SnHgLi2SSe3 (Cm, no. 8) was studied in r2SCAN (remark: without LO-TO splitting), where its highest zone-center phonon equals 372 cm-1.